1. [AuCl3]²⁻(aq), trigonal planar, singlet: B3LYP-D4/C-PCM with no outer waters zero-point energy 4.3 kJ/mol, harmonic wavenumber of the symmetric stretch of the bonds to Au 217 cm-1, coordination number of Au 3
2. [TeF6]²⁻(aq), octahedral, singlet: B3LYP-D4/C-PCM with no outer waters zero-point energy 18.5 kJ/mol, harmonic wavenumber of the symmetric stretch of the bonds to Te 475 cm-1, coordination number of Te 6
3. [AuI3]²⁻(aq), trigonal planar, singlet: B3LYP-D4/C-PCM with no outer waters zero-point energy 2.3 kJ/mol, harmonic wavenumber of the symmetric stretch of the bonds to Au 111 cm-1, coordination number of Au 3
4. aqueous [GaCl4]⁻, tetrahedral, singlet: B3LYP-D4/C-PCM with no outer waters zero-point energy 11.9 kJ/mol, harmonic wavenumber of the symmetric stretch of the bonds to Ga 325 cm-1, coordination number of Ga 4
5. aqueous-phase C3H3N2⁻, singlet; ligand, in any protonation state: imidazole: B3LYP-D4/C-PCM with no outer waters zero-point energy 152.1 kJ/mol
6. [CrO4]²⁻(aq), tetrahedral, singlet: B3LYP-D4/C-PCM with no outer waters zero-point energy 31.8 kJ/mol, harmonic wavenumber of the symmetric stretch of the bonds to Cr 898 cm-1, coordination number of Cr 4
7. [Si(C6H4O2)3]²⁻(aq), octahedral, singlet, ligand bound by 6 phenolic O; ligand, in any protonation state: catecholate: B3LYP-D4/C-PCM with no outer waters zero-point energy 696.4 kJ/mol, coordination number of Si 6
8. aqueous-phase [VCl6]−, octahedral, singlet: B3LYP-D4/C-PCM with no outer waters zero-point energy 18.5 kJ/mol, harmonic wavenumber of the symmetric stretch of the bonds to V 340 cm-1, coordination number of V 6